formula  case  method  remark  activation barrier for ferroelectric switching [meV per formula unit]
wurtzite GaN doped with 33.3% In on the cation sites  (0001) film at 0% biaxial strain, one quasi-random Ga32In16N48 cell, lowest unconstrained path found for polarization reversal in 48 formula units  LDA  not checked against measurements  110.1